{"formula": "H in a dilute W–Ru alloy (10 ppm Ru) at 250 °C", "xc": "Our DFT code (LDA)", "trap binding energy E_b [eV]": 0.354, "log₁₀ of the permeability Φ in mol/(m·s·Pa^0.5)": -15.44}
{"formula": "H in In-doped Rh (10000 ppm In, 141 °C, +1.2 GPa)", "xc": "VASP (PBEsol)", "remark": "positive pressure is hydrostatic tension", "trap binding energy E_b [eV]": 0.0627, "log10 of the apparent diffusion coefficient in m²/s": -13.08, "log₁₀[K_S,app/(mol m⁻³ Pa^−½)]": -0.978, "log₁₀ of the permeability Φ in mol/(m·s·Pa^0.5)": -14.06}